First-principles data

[DSH] Al₂BAs₃ (I4̄m2, tetragonal), +1.5% biaxial (001) strain at constant perpendicular cell length: calculated E_gap = 1.54 eV
[r2SCAN+D3(BJ)] Sn₃TeSe₅ (R3, rhombohedral): calculated E_gap = 0.60 eV
[r2SCAN+SOC] TaAgPtPd (I4̄m2, tetragonal), at the lattice parameters of TaRhPtPd: calculated E_gap = 0.00 eV
[HSE06] Rh₂ZnIn (P4/mmm, tetragonal), +2% biaxial (110) strain at constant perpendicular cell length: calculated E_gap = 0.00 eV
[DD-RSH-CAM] AuI (Cmme, orthorhombic): calculated E_gap = 2.44 eV
[PBEsol] NbSiC₂ (R3m, rhombohedral): calculated E_gap = 0.00 eV
[MS2] Cu₂BrI (P4₂cm, tetragonal): calculated E_gap = 2.05 eV
[PBE0] GaBP₂ (P4̄m2, tetragonal): calculated E_gap = 1.72 eV
[r2SCAN+D3(BJ)-ATM+SOC] Ag₂CuAsTe₄ (I4̄, tetragonal), +2% biaxial (110) strain at constant perpendicular cell length: calculated E_gap = 0.00 eV
[HSE06] Mg₂SSe (R3̄m, rhombohedral): calculated E_gap = 2.89 eV
[PBEsol+SOC] inverse Heusler Mn₂NiGa (F4̄3m, cubic): calculated E_gap = 0.00 eV
[LDA] Zn5InGe (P4/mmm), on the lattice of Au5InGe: calculated E_gap = 0.00 eV
[PBEsol] Li₂Mg₂TlGaO₆ (C2, monoclinic), +1.5% biaxial (001) strain at constant perpendicular cell length: calculated E_gap = 1.55 eV
[HSE12] BaMgS₂O₈ (R3̄, rhombohedral), +2.4% biaxial (101̄0) strain at constant perpendicular cell length: calculated E_gap = 8.40 eV
[B3PW91] Ga₂AlBP₄ (P4̄2m, tetragonal), at the lattice parameters of Ga₂AlBAs₄: calculated E_gap = 1.94 eV
[HSE06] GaAl4P2N3 (C2): calculated E_gap = 2.25 eV